Crystal  Space group  Theory  Undoped Seebeck coefficient (best conducting, 300 K) [μV/K]  Undoped Seebeck coefficient (best conducting, 600 K) [μV/K]  Undoped Seebeck coefficient (best conducting, 900 K) [μV/K]  Undoped Seebeck coefficient (second, 300 K) [μV/K]  Undoped Seebeck coefficient (second, 600 K) [μV/K]  Undoped Seebeck coefficient (second, 900 K) [μV/K]
Bi$_{4}$SeS$_{5}$  C2/m  HSE06 + SOC  -585  -327  -236  -577  -355  -275